compound, symmetry, case, theory, remark, (2+/+) CTL above the VBM [eV], (2+/+) CTL below the CBM [eV]
wurtzite BeO, P63mc, Co on Be's site, DD-RSH-CAM, less sure for a partly filled d or f shell; the carriers may be the host's own; a charge may not be stable; the host's gap may be too wide; this method missed its lab check, 0.76, 10.92